Simulation summary

Q: What does optB88-vdW give for SrRhGeSi2 (I4mm, tetragonal)?
A: The density of electronic states g(E) within roughly 0.4 eV on either side of the Fermi level is 0.379 states/eV per atom.

Q: What does HSE06 give for the (010) surface of SrCuTaS4 (P21/m) (8.3 Å film)?
A: The valence band maximum below the vacuum level is 6.41 eV.

Task: estimate the HSE06 result for the calcium magnesium scandium oxide CaMgSc4O8 (R3m, rhombohedral).
Answer: calculated largest spacing between adjacent energy levels near the Fermi level 5.674 eV and calculated gap between the highest occupied and lowest unoccupied levels 5.674 eV

Q: What does r²SCAN give for Ni4GeSi3 (Cmc21, orthorhombic)?
A: The unit-cell parameter a is 6.700 angstrom, the unit cell dimension b is 11.26 angstrom and the cell parameter along the c axis is 5.196 angstrom.